First-principles data

| compound | case | method | remark | result |
|---|---|---|---|---|
| gaseous Hf(OiPr)4 | name: tetraisopropoxohafnium | ωB97M-V//ωB97X-D3(BJ) | - | O 2p share of the orbital emptied by vertical ionization 74 %; C 2p share of the orbital emptied by vertical ionization 14 %; H 1s share of the orbital emptied by vertical ionization 10 %; root-mean-square radius of the orbital emptied by vertical ionization 2.5 Å |
| slab model of the orthorhombic Pca21 HfO₂ (111) surface (free-standing, 8 cation layers) | P ∥ c, 4 × (O → 2 F) per face, 45 Å² cell | r2SCAN+rVV10 | not checked against measurements | mean bond length of O bound to 3 cations (at the polarization's positive face) 2.05 Å; mean Bader charge of O bound to 3 cations (at the polarization's positive face) -1.25 e; mean bond length of O bound to 4 cations (at the polarization's positive face) 2.19 Å; mean Bader charge of O bound to 4 cations (at the polarization's positive face) -1.33 e |